{"formula": "Cs₂CaMgF₆", "sg": "Fm3̄m", "xc": "DFT-r2SCAN", "density [g/cm³]": 4.52, "energy above competing phases [meV/atom]": 9, "cohesive energy [eV/atom]": 4.66}
{"formula": "MgCdV₂O₆", "sg": "P2₁/m", "xc": "DFT-r2SCAN", "density [g/cm³]": 4.49, "energy above competing phases [meV/atom]": 25, "cohesive energy [eV/atom]": 5.37}
{"formula": "KTa₂Se₆", "sg": "Immm", "xc": "r2SCAN+rVV10", "density [g/cm³]": 6.98, "energy above competing phases [meV/atom]": 145, "cohesive energy [eV/atom]": 4.55, "states at Fermi level [per eV per atom]": 0.29}
{"formula": "Ca₃BiS₃I₃", "sg": "R3̄m", "xc": "r2SCAN+rVV10", "density [g/cm³]": 4.40, "energy above competing phases [meV/atom]": 53, "cohesive energy [eV/atom]": 3.92}
{"formula": "YPdAl", "sg": "Pnma", "xc": "DFT-r2SCAN", "density [g/cm³]": 6.21, "energy above competing phases [meV/atom]": -51, "cohesive energy [eV/atom]": 4.85, "states at Fermi level [per eV per atom]": 0.44}
{"formula": "K₃NiO₂", "sg": "P4/mmm", "xc": "DFT-r2SCAN", "density [g/cm³]": 2.44, "energy above competing phases [meV/atom]": 109, "cohesive energy [eV/atom]": 3.21, "states at Fermi level [per eV per atom]": 0.55}
{"formula": "NiAuSnBi", "sg": "P21/m", "case": "no spin", "xc": "DFT-r2SCAN", "density [g/cm³]": 11.52, "cohesive energy [eV/atom]": 3.50, "states at Fermi level [per eV per atom]": 0.463}
{"formula": "KFe₃GeO₇", "sg": "P3", "xc": "DFT-r2SCAN", "density [g/cm³]": 4.17, "cohesive energy [eV/atom]": 5.00}
{"formula": "Ta3Ni2Si", "sg": "Fd-3m", "xc": "r2SCAN+rVV10", "density [g/cm³]": 13.43, "energy above competing phases [meV/atom]": 84, "cohesive energy [eV/atom]": 7.04, "states at Fermi level [per eV per atom]": 0.67}
{"formula": "Cs2RbYF6", "sg": "Fm-3m", "xc": "DFT-r2SCAN", "density [g/cm³]": 4.09, "cohesive energy [eV/atom]": 4.72}
{"formula": "double perovskite LiLa₂RuO₆", "xc": "DFT-r2SCAN", "density [g/cm³]": 6.51, "energy above competing phases [meV/atom]": -51, "cohesive energy [eV/atom]": 5.99}
{"formula": "Zr₂OSe₃", "sg": "P3̄m1", "xc": "r2SCAN+rVV10", "density [g/cm³]": 5.50, "energy above competing phases [meV/atom]": 37, "cohesive energy [eV/atom]": 5.91}